Computed values

zirconium tin antimonide ZrSnSb (space group Fddd) by r2SCAN => electrons per atom (filled shells, Sb 5s) 1.6, band centre from the Fermi level (filled shells, Sb 5s) -9.12 eV, electrons per atom (filled shells, Sb 5p) 3.4, band centre from the Fermi level (filled shells, Sb 5p) -2.56 eV
CuInHfTe2S (space group Cmcm) by r2SCAN => electrons per atom (filled shells, Cu 3d) 9.7, band centre from the valence band top (filled shells, Cu 3d) -2.80 eV, electrons per atom (filled shells, In 5s) 1.8, band centre from the valence band top (filled shells, In 5s) -3.76 eV, electrons per atom (filled shells, In 5p) 1.1, electrons per atom (filled shells, Hf 5d) 2.9
NaCl2F8 (space group C2/c) by r2SCAN => electrons per atom (filled shells, Cl 3p) 3.2, band centre from the valence band top (filled shells, Cl 3p) -5.61 eV, electrons per atom (filled shells, F 2p) 5.3, band centre from the valence band top (filled shells, F 2p) -2.70 eV
SrIrIn4 intermetallic (space group Pmma) by r2SCAN => electrons per atom (filled shells, Ir 5d) 8.2, band centre from the Fermi level (filled shells, Ir 5d) -2.54 eV, electrons per atom (filled shells, In 5s) 1.2, band centre from the Fermi level (filled shells, In 5s) -5.60 eV, electrons per atom (filled shells, In 5p) 2.2, band centre from the Fermi level (filled shells, In 5p) -3.00 eV
RbTl2ZnBr5 (space group I4/mcm) by r²SCAN+rVV10 => electrons per atom (filled shells, Rb 4p) 6.0, band centre from the valence band top (filled shells, Rb 4p) -9.60 eV, electrons per atom (filled shells, Tl 6s) 1.9, band centre from the valence band top (filled shells, Tl 6s) -3.46 eV, electrons per atom (filled shells, Tl 6p) 0.8, electrons per atom (filled shells, Zn 3d) 10
KSrFeCmO6 (space group F-43m) by r²SCAN+U => electrons per atom (filled shells, K 3p) 6.0, band centre from the Fermi level (filled shells, K 3p) -11.31 eV, electrons per atom (filled shells, Fe 3d) 5.6, band centre from the Fermi level (filled shells, Fe 3d) -5.77 eV, electrons per atom (filled shells, Cm 6d) 1.6, band centre from the Fermi level (filled shells, Cm 6d) -3.11 eV
MgMnGeO4 (space group Imma) by r²SCAN+U => electrons per atom (filled shells, O 2p) 5.2, band centre from the valence band top (filled shells, O 2p) -4.85 eV
Ti5Zn2 intermetallic (space group C2/m) by r2SCAN => electrons per atom (filled shells, Ti 3d) 3.0, band centre from the Fermi level (filled shells, Ti 3d) -1.23 eV, electrons per atom (filled shells, Zn 3d) 9.9, band centre from the Fermi level (filled shells, Zn 3d) -7.26 eV
Cm5Ru2O12 (space group C2/m) by r2SCAN => electrons per atom (filled shells, Cm 6d) 1.2, band centre from the valence band top (filled shells, Cm 6d) -3.56 eV, electrons per atom (filled shells, Cm 5f) 7.1, band centre from the valence band top (filled shells, Cm 5f) -1.25 eV, electrons per atom (filled shells, Ru 4d) 5.8, band centre from the valence band top (filled shells, Ru 4d) -4.00 eV
magnesium oxide (MgO) (space group P42/mnm) by r2SCAN => electrons per atom (filled shells, O 2p) 5.5, band centre from the valence band top (filled shells, O 2p) -1.13 eV
Pd2Pt6Ga intermetallic (space group P42/mnm) by r2SCAN => electrons per atom (filled shells, Ga 4p) 2.2, band centre from the Fermi level (filled shells, Ga 4p) -4.62 eV
C12H13F3N2O4 (space group P21) by r²SCAN+rVV10 => electrons per atom (filled shells, N 2p) 3.7, band centre from the valence band top (filled shells, N 2p) -5.79 eV, electrons per atom (filled shells, F 2p) 5.1, band centre from the valence band top (filled shells, F 2p) -5.67 eV
calcium gold silicide Ca3AuSi3 (space group C2/m) by r2SCAN => electrons per atom (filled shells, Au 5d) 9.7, band centre from the Fermi level (filled shells, Au 5d) -5.28 eV, electrons per atom (filled shells, Si 3p) 3.6, band centre from the Fermi level (filled shells, Si 3p) -2.60 eV
TiMnGa2 (space group P4/mmm) by r2SCAN => electrons per atom (filled shells, Ga 4p) 2.5, band centre from the Fermi level (filled shells, Ga 4p) -3.57 eV
Y6As3P2Te (space group C2/m) by r2SCAN => electrons per atom (filled shells, Y 4d) 2.0, electrons per atom (filled shells, As 4s) 1.5, band centre from the Fermi level (filled shells, As 4s) -10.96 eV, electrons per atom (filled shells, As 4p) 4.0, band centre from the Fermi level (filled shells, As 4p) -2.84 eV, electrons per atom (filled shells, P 3p) 4.0
CaLa2GeN (space group P4/mmm) by r2SCAN => electrons per atom (filled shells, La 5d) 1.9, band centre from the Fermi level (filled shells, La 5d) -2.36 eV, electrons per atom (filled shells, La 4f) 0.2, band centre from the Fermi level (filled shells, La 4f) -2.31 eV, electrons per atom (filled shells, Ge 4s) 1.5, band centre from the Fermi level (filled shells, Ge 4s) -8.12 eV